Calculated properties

Crystal, Space group, Functional, Remark, Energy of formation [eV/atom]
monoclinic Na2H2AsI, Pm, MACE-MPA-0 (machine-learned potential), doubtful: it relaxed to a cell whose proportions differ from the given one's by over 8%, -0.49